Simulation summary

a free-standing (101) film of 6 cation layers cut from anatase (I41/amd) TiO2, 2×1 cell, bare, doped with 1 Be for Ti and 1 O vacancy per 39 Å² cell, dopants in the middle layers by one-shot HSE06 on r²SCAN+rVV10 orbitals and geometries (remark: not checked against measurements; one-shot gaps come out too wide in this compound; the k-mesh can miss a band edge) → electron affinity (E_vac − EC), higher-E_vac face 4.26 eV, electron affinity (E_vac − EC), lower-E_vac surface 4.08 eV, calculated band gap (counting any surface states) 4.25 eV
gaseous Ag3(C8H10F3N2)3 (C8H10F3N2 has SMILES CC(C)(C)c1cc(C(F)(F)F)[n-]n1), from the crystal with space group P21/c, 4 formula units per primitive cell, an ordered model of a disordered crystal by rev-vdW-DF2 → dipole moment magnitude 0.15 D, average Ag-N bond distance 2.064 Å